First-principles data

r2SCAN shifted to the HSE06 gap run on rubidium calcium tantalate (RbCa2Ta3O10) (P4/mmm, #123) finished: direct absorption onset at α = 1 μm⁻¹ = 4.88 eV, calculated absorption edge offset above Eg = 1.19 eV, direct absorption onset at α = 10 μm⁻¹ = 5.75 eV, absorption coefficient at 589 nm from direct transitions = 0.00 per μm, ideal solar cell efficiency for a 0.5 μm thick absorber with direct absorption only = 0.0 %
r²SCAN run on Al12RhSc4 (Im-3m, #229) finished: average volume of scandium atoms by Bader partitioning = 11.9 Å3, average volume of rhodium atoms by Bader partitioning = 34.0 Å3, average volume of aluminum atoms by Bader partitioning = 17.5 Å3
r2SCAN+rVV10 run on C20H22Mo2N2O8 (P-1, #2) finished: electron density-of-states effective mass = 8.3 mₑ, effective density of states for electrons at room temperature = 6e+20 cm⁻³, ΔE to next CB = 1.33 eV, hole mass = 34 mₑ, density of states effective mass of holes = 17 mₑ, NV (300 K) = 1.7e+21 cm⁻³
r2SCAN+U+rVV10 run on CuCs4Sb2Cl12 (C2/m, #12) finished: Cu-projected spin moment magnitude from a calculation with spin-orbit coupling = 0.41 μ_B
r²SCAN run on aluminium trifluoride (AlF3) (Im-3, #204) finished: Pugh's ratio B/G = 0.77, longitudinal sound velocity vL = 6.86 km s⁻¹, transverse acoustic velocity = 4.73 km s⁻¹, average sound velocity = 5.14 km s⁻¹, Debye temp. = 688 K, glass limit of κ_lat = 1.8 W m⁻¹ K⁻¹
r2SCAN+SOC run on ScLiRb2F6 (Fm-3m, #225) finished: valence-band spin splitting Δv = 0.00 meV, valence-band spin-splitting constant = 0.00 eV Å, conduction-band split-off energy = 0.024 eV, magnitude of the conduction-band spin splitting = 0.00 meV, spin-splitting coefficient α for conduction electrons = 0.00 eV Å
r²SCAN run on SnCu2Ca5 (I4/mcm, #140) finished: ε2^inter(3 eV) = 6.6, ε2^inter(5 eV) = 4.4
r2SCAN+rVV10 run on TiSc2Rb3Te6 (C2/m, #12) finished: hole effective mass along the b axis = 4.5 mₑ, valence-band hole effective mass at an angle of 5° to a = 12 mₑ, hole effective mass at 5° from the normal to the ab plane = 36 mₑ
r²SCAN run on Co6Zr2B (Fm-3m, #225) finished: volume = 11.8 Å3/atom
r²SCAN run on TbCo4B (P6/mmm) finished: volume = 12.3 Å3/atom
r²SCAN run on BeTa (Cmcm, #63) finished: real part ε1 of the complex permittivity for 633 nm light = -1.5, ε2 at 633 nm = 9.0
r2SCAN+rVV10 shifted to the HSE06 gap run on C9H11NO5S (P21, #4) finished: index of refraction for b-polarized light (589 nm) = 1.65, refractive index at 589 nm for light polarized almost perpendicular to the bc plane = 1.71, principal refractive index at 589 nm (axis inclined 9° to c) = 1.78
r²SCAN run on RuMo2V3 (Cmmm, #65) finished: first-neighbor distance r(V–Ru) = 2.61 Å, first-neighbor distance r(V–Mo) = 2.62 Å
r2SCAN+rVV10 shifted to the HSE06 gap run on PbTl3Cs3Cl8 (R-3m, #166) finished: ordinary refractive index at 589 nm = 1.83, refractive index for 589 nm light polarised parallel to the c-axis = 1.82
r²SCAN run on Zn3AgCa4 (Pmm2, #25) finished: average volume of calcium atoms by Bader partitioning = 16.8 Å3, average volume of silver atoms by Bader partitioning = 38.2 Å3, average volume of zinc atoms by Bader partitioning = 35.2 Å3
HSE run on YbLa2H8 (Immm, #71) finished: calculated direct gap Eg^dir = 1.13 eV